Computed values

* Ti2BiS (space group R-3m): r²SCAN 400–700 nm absorption cross section per volume of a sphere in water in the small-particle limit 14 μm²/μm³, 700–1350 nm absorption cross section per volume of a sphere in water in the small-particle limit 4.4 μm²/μm³
* Ce2Ni2Sn (space group Immm): r²SCAN 400–700 nm absorption cross section per volume of a sphere in water in the small-particle limit 14 μm²/μm³, 700–1350 nm absorption cross section per volume of a sphere in water in the small-particle limit 4.7 μm²/μm³
* Fe12NiGe3 (space group Pm-3m): r²SCAN 400–700 nm absorption cross section per volume of a sphere in water in the small-particle limit 16 μm²/μm³, 700–1350 nm absorption cross section per volume of a sphere in water in the small-particle limit 6.3 μm²/μm³
* Zr2SbSe6 (space group C2/m): r2SCAN+rVV10 400–700 nm absorption cross section per volume of a sphere in water in the small-particle limit 11 μm²/μm³, 700–1350 nm absorption cross section per volume of a sphere in water in the small-particle limit 4.0 μm²/μm³
* Ca<sub>6</sub>GaSn<sub>2</sub> (space group P-62m, #189): r²SCAN 400–700 nm absorption cross section per volume of a sphere in water in the small-particle limit 26 μm²/μm³, 700–1350 nm absorption cross section per volume of a sphere in water in the small-particle limit 5.4 μm²/μm³
* CaYGa3 (space group Cmcm): r²SCAN 400–700 nm absorption cross section per volume of a sphere in water in the small-particle limit 18 μm²/μm³, 700–1350 nm absorption cross section per volume of a sphere in water in the small-particle limit 6.4 μm²/μm³
* Sr2YPdO6 (space group Fm-3m): r²SCAN 400–700 nm absorption cross section per volume of a sphere in water in the small-particle limit 1.3 μm²/μm³, 700–1350 nm absorption cross section per volume of a sphere in water in the small-particle limit 3.1 μm²/μm³
* SrLaRh (space group R-3m): r2SCAN+rVV10 400–700 nm absorption cross section per volume of a sphere in water in the small-particle limit 20 μm²/μm³, 700–1350 nm absorption cross section per volume of a sphere in water in the small-particle limit 7.7 μm²/μm³
* ordered Ta<sub>2.5</sub>Nb<sub>0.5</sub>Pt (space group P-4m2, #115): r²SCAN 400–700 nm absorption cross section per volume of a sphere in water in the small-particle limit 9.5 μm²/μm³, 700–1350 nm absorption cross section per volume of a sphere in water in the small-particle limit 3.3 μm²/μm³
* SrY<sub>5</sub>Ag<sub>6</sub> (space group Cmmm, #65): r²SCAN 400–700 nm absorption cross section per volume of a sphere in water in the small-particle limit 35 μm²/μm³, 700–1350 nm absorption cross section per volume of a sphere in water in the small-particle limit 7.1 μm²/μm³
* Sc2PTe (space group P63/mmc): r²SCAN 400–700 nm absorption cross section per volume of a sphere in water in the small-particle limit 13 μm²/μm³, 700–1350 nm absorption cross section per volume of a sphere in water in the small-particle limit 7.5 μm²/μm³
* Sr4Ru3O10 (space group Cmce): r²SCAN 400–700 nm absorption cross section per volume of a sphere in water in the small-particle limit 8.3 μm²/μm³, 700–1350 nm absorption cross section per volume of a sphere in water in the small-particle limit 19 μm²/μm³
* ScAg<sub>2</sub>Au<sub>8</sub> (space group C2/m, #12): r²SCAN 400–700 nm absorption cross section per volume of a sphere in water in the small-particle limit 20 μm²/μm³, 700–1350 nm absorption cross section per volume of a sphere in water in the small-particle limit 3.5 μm²/μm³
* Mg<sub>3</sub>Ag<sub>2</sub>Zn<sub>2</sub>Ga<sub>4</sub> (space group P-3m1, #164): r²SCAN 400–700 nm absorption cross section per volume of a sphere in water in the small-particle limit 10 μm²/μm³, 700–1350 nm absorption cross section per volume of a sphere in water in the small-particle limit 4.0 μm²/μm³
* Ca<sub>2</sub>Zn<sub>3</sub>Ga<sub>2</sub> (space group C2/m, #12): r²SCAN 400–700 nm absorption cross section per volume of a sphere in water in the small-particle limit 17 μm²/μm³, 700–1350 nm absorption cross section per volume of a sphere in water in the small-particle limit 4.7 μm²/μm³
* Nb5VSb2 (space group P-4m2): r²SCAN 400–700 nm absorption cross section per volume of a sphere in water in the small-particle limit 10 μm²/μm³, 700–1350 nm absorption cross section per volume of a sphere in water in the small-particle limit 3.6 μm²/μm³